PtGeO4 [P2/m], temperature: 300 by Boltzmann equation in r2SCAN -> κl,avg (300 K, phonon BTE, r2SCAN) 31.85 W/mK, worst-direction phonon thermal conductivity kph at 300 K (Boltzmann transport, r2SCAN) 23.31 W/mK, max/min LTC anisotropy at 300 K (DFT-r2SCAN + BTE) 1.96, r2SCAN BTE mode-averaged phonon linewidth normalized by frequency at 300 K 1.09 %, fractional contribution of intermode tunnelling to κph at T = 300 K from the phonon Boltzmann equation in r2SCAN 0.71 %
IrZnIn2 [P4_2/mnm], temperature: 300 by Boltzmann equation in r2SCAN -> κl,avg (300 K, phonon BTE, r2SCAN) 3.80 W/mK, worst-direction phonon thermal conductivity kph at 300 K (Boltzmann transport, r2SCAN) 3.74 W/mK, max/min LTC anisotropy at 300 K (DFT-r2SCAN + BTE) 1.02, r2SCAN BTE mode-averaged phonon linewidth normalized by frequency at 300 K 1.38 %, fractional contribution of intermode tunnelling to κph at T = 300 K from the phonon Boltzmann equation in r2SCAN 4.35 %
LiZr2Rh2CuPbSn [R3m], temperature: 300 by Boltzmann equation in r2SCAN+rVV10 -> κl,avg (300 K, phonon BTE, r2SCAN) 1.23 W/mK, worst-direction phonon thermal conductivity kph at 300 K (Boltzmann transport, r2SCAN) 1.19 W/mK, max/min LTC anisotropy at 300 K (DFT-r2SCAN + BTE) 1.08, r2SCAN BTE mode-averaged phonon linewidth normalized by frequency at 300 K 4.81 %, fractional contribution of intermode tunnelling to κph at T = 300 K from the phonon Boltzmann equation in r2SCAN 20.95 %
Mg11HgAs8 [I4_1], temperature: 300 by Boltzmann equation in r2SCAN+rVV10 -> κl,avg (300 K, phonon BTE, r2SCAN) 0.99 W/mK, worst-direction phonon thermal conductivity kph at 300 K (Boltzmann transport, r2SCAN) 0.91 W/mK, max/min LTC anisotropy at 300 K (DFT-r2SCAN + BTE) 1.14, mean relative phonon linewidth at 300 K (dispersion-corrected r2SCAN) 2.1 %, coherence fraction κC/(κP + κC) at 300 K in vdW-corrected r2SCAN 34 %